First-principles data

r²SCAN predicts that Zr6Co5Rh (Cmmm, No. 65) has a volume of 17 Å³ per atom.